With HSE06, we obtain for Sc2GaAlN4 (space group P4mm) a lowest optical-branch frequency at the BZ center (negative for an imaginary mode) of -40.30 cm⁻¹.
Calculations on Mg2Hg2Se3Te (space group P3m1) with PBEsol yield a lowest optical-branch frequency at the BZ center (negative for an imaginary mode) of 19.85 cm⁻¹.
Calculations on Hg2SnSiSb4 (space group I-4) with LDA yield a lowest optical-branch frequency at the BZ center (negative for an imaginary mode) of 24.15 cm⁻¹.
Calculations on Si5C (space group P3m1) with PBEsol yield a lowest optical-branch frequency at the BZ center (negative for an imaginary mode) of 95.53 cm⁻¹.